First-principles data

the reaction Mo((CH3)3CN)2(N(CH3)2)2* → Mo(CH3C(CH2)(CH3)N)((CH3)3CN)(N(CH3)2)2* + H* on Mo(321) precovered with 3.0 N(CH3)2 per nm², 1.67 nm² cell
functional: rev-vdW-DF2
remark: this method missed its lab check on clean surfaces' barriers; any barrier to entering the layer is left out
apparent activation barrier, referenced to the gas-phase reactant: -0.07 eV